Na2BeB2O5 [C2/c], substitutional lithium on the beryllium site, Δμ at the growth limit of lowest defect ΔHf / r2SCAN with HSE06 band edges (remark: further charges may be stable) / formation energy with Fermi level in mid gap: 0.37 eV
wurtzite-kesterite Ag2ZnSiS4, substitutional nitrogen on the sulfur site, site at 0.61 0.13 0.01, multiplicity 2, Wyckoff letter a / hybrid DFT (HSE06) / transition level above valence band (+1/0): 0.18 eV / transition level below conduction band (+1/0): 2.77 eV / transition level above valence band (0/-1): 0.31 eV / transition level below conduction band (0/-1): 2.65 eV
NiAs-type magnesium telluride (10-10) surface, top layer Te, then 2 Mg, from the bulk band edges / r2SCAN+rVV10 / electron affinity: 4.6 eV
ZnPt3O6 [Cmmm], self-trapped hole (STH) / DFT (r2SCAN) (remark: no self-trapped carrier was found) / trapping energy: 0.00 eV
Lu3Ti4O12 [Pnma] / r2SCAN+U / volume: 11 Å³ per atom
β-gallium sesquioxide, pair made of substitutional lithium on the gallium site and substitutional silicon on the gallium site / DFT (r2SCAN) / binding energy (positive if they attract) (Li_Ga(0) + Si_Ga(+1) → Li_Ga–Si_Ga(+1)): 0.39 eV / binding energy (positive if they attract) (Li_Ga(-1) + Si_Ga(+1) → Li_Ga–Si_Ga(0)): 0.73 eV / binding energy (positive if they attract) (Li_Ga(-2) + Si_Ga(+1) → Li_Ga–Si_Ga(-1)): 0.96 eV
LaPdBi [F-43m], hydrogen in an interstitial position / r2SCAN+rVV10 with HSE06 band edges (remark: further charges may be stable) / transition level above valence band (+1/-1): 0.08 eV / transition level below conduction band (+1/-1): 0.40 eV
Sc4ZrO (301) surface [C2/c], top layer Sc4ZrO, then Sc4ZrO / DFT (r2SCAN) / surface energy: 1.4 J/m²